Simulation summary

formula & symmetry & method & E_form [eV/atom] \\
\hline
Cu2CaGeTe4 & I-42m, no. 121 & r2SCAN & -0.46 \\